First-principles data

Formula	Space group	Theory	Bulk modulus B [GPa]
AlSiS3	P-31m	DFT (r2SCAN)	75
Cu2B2S2TeSe	C2	HSE03+SOC	91